Crystal	Space group	System	Method	Remark	Result	measured
WP2	C2/m	-	DFT-LDA	-	DOS within ~0.2 eV of EF 0.268 states/eV per atom	-
hafnium carbide	-	film, in (110) orientation,, with a thickness of about 14 Å	r2SCAN meta-GGA	doubtful	DOS within ~0.2 eV of EF 0.269 states/eV per atom	-
ZrSnSe4	#10	-	DFT (PBE)	-	DOS within ~0.2 eV of EF 0.249 states/eV per atom	-
MnNiTe2(11-20) surface	#166	3.8 Å slab	AM05	doubtful	DOS within ~0.2 eV of EF 0.793 states/eV per atom; near-EF spin polarization 81.63 %; maximum site-projected spin moment 4.006 Bohr magnetons	-
Ta2NbN3(10-10) surface	#189	17.7 Å slab	RPBE	-	DOS within ~0.2 eV of EF 0.297 states/eV per atom	-
Lu2Pd2Pb	#127	-	DFT-LDA	-	DOS within ~0.2 eV of EF 0.544 states/eV per atom	-
fluorite-type Al2Cu(110) surface	-	8.2 Å slab	PBE+D3	doubtful	DOS within ~0.2 eV of EF 0.532 states/eV per atom	-
SrAu2As2(100) surface	#129	6.8 Å slab	DFT (PBE)	-	DOS within ~0.2 eV of EF 0.348 states/eV per atom	-
Sc2Ni2Sn	#127	-	r2SCAN meta-GGA	-	DOS within ~0.2 eV of EF 0.605 states/eV per atom	-
Li2Sn5(100) surface	#127	5.1 Å slab	r2SCAN meta-GGA	-	DOS within ~0.2 eV of EF 0.408 states/eV per atom	-
NiFe	#123	-	RPBE	-	DOS within ~0.2 eV of EF 1.153 states/eV per atom; near-EF spin polarization -65.58 %; maximum site-projected spin moment 2.607 Bohr magnetons	Fe0.5Ni0.5 (alloy, Fm-3m): ordered moment 2.6 μB (for Fe, neutron diffraction and magnetometry)
LaGeSi(100) surface	#119	8.6 Å slab	DFT (PBE)	-	DOS within ~0.2 eV of EF 0.496 states/eV per atom	-
RuIr(11-20) surface	#166	8.1 Å slab	DFT (PBEsol)	-	DOS within ~0.2 eV of EF 1.332 states/eV per atom	-
MgIn2Sb	Cm	(010) surface, 10.3 Å film	DFT (PBEsol)	-	DOS within ~0.2 eV of EF 0.415 states/eV per atom	-
LaTiGe2	#63	-	r2SCAN meta-GGA	-	DOS within ~0.2 eV of EF 0.605 states/eV per atom	-
IrSi2	-	film, in (111) orientation,, around 10 angstroms thick, outermost silicon swapped out for aluminum	BLYP	-	DOS within ~0.2 eV of EF 0.431 states/eV per atom	-
LaScSb(100) surface	#139	4.5 Å slab	DFT (PBE)	-	DOS within ~0.2 eV of EF 1.804 states/eV per atom	-
AgInSn(010) surface	#38	8.7 Å slab	DFT (PBEsol)	doubtful	DOS within ~0.2 eV of EF 0.338 states/eV per atom	-
alpha-tantalum hemicarbide	#164	-	optB86b-vdW	-	DOS within ~0.2 eV of EF 0.240 states/eV per atom; average electron speed at the Fermi level 4.517 10⁵ m/s	-
iron(110) surface	#225	12.0 Å slab	DFT (PBE)	doubtful	DOS within ~0.2 eV of EF 1.835 states/eV per atom	-
C54 titanium disilicide(001) surface	-	6.4 Å slab	DFT (PBEsol)	-	DOS within ~0.2 eV of EF 0.872 states/eV per atom	-
PdNiGeSi	#26	-	DFT (PBE)	-	DOS within ~0.2 eV of EF 0.264 states/eV per atom	-
PdNi	#12	-	r2SCAN meta-GGA	-	DOS within ~0.2 eV of EF 1.086 states/eV per atom; average electron speed at the Fermi level 2.973 10⁵ m/s; near-EF spin polarization -77.26 %; maximum site-projected spin moment 0.957 Bohr magnetons	-
PtPdSi2	#26	-	r2SCAN meta-GGA	-	DOS within ~0.2 eV of EF 0.226 states/eV per atom	-
InC(0001) surface	#194	7.5 Å slab	r2SCAN meta-GGA	doubtful	DOS within ~0.2 eV of EF 0.747 states/eV per atom	-
VMoGe4(010) surface	#11	3.4 Å slab	r2SCAN meta-GGA	-	DOS within ~0.2 eV of EF 1.061 states/eV per atom	-
cadmium	-	film, in (111) orientation,, around 13 angstroms thick, outermost cadmium swapped out for tin	PW91	doubtful	DOS within ~0.2 eV of EF 0.431 states/eV per atom	-
ThCr2Si2-type BaPd2As2(100) surface	-	8.9 Å slab	DFT (PBE)	-	DOS within ~0.2 eV of EF 0.388 states/eV per atom	-
Ta3Ti(010) surface	#65	9.3 Å slab	DFT (PBE)	-	DOS within ~0.2 eV of EF 1.772 states/eV per atom	-
YPdGe	F-43m	(110) surface, 11.4 Å film	r2SCAN meta-GGA	doubtful	DOS within ~0.2 eV of EF 0.499 states/eV per atom	-
Ni2Al5(11-20) surface	#166	7.0 Å slab	DFT-LDA	doubtful	DOS within ~0.2 eV of EF 0.499 states/eV per atom	-
LaY	R3m	-	DFT (PBE)	-	DOS within ~0.2 eV of EF 1.557 states/eV per atom	-